With ωB97X-D3(BJ), we obtain for the saddle point for the gas-phase NbF2I3 + HI → NbFI4 + HF protonolysis reaction (singlet pathway) a breaking niobium–fluorine bond distance of 2.06 Å, a MBO(Nb–F) for the breaking bond of 0.54, a breaking hydrogen–iodine bond distance of 1.79 Å, a MBO(H–I) for the breaking bond of 0.62, an interatomic distance R(Nb-I) of the incipient bond of 2.98 Å and a Mayer bond index for the forming Nb-I bond of 0.63.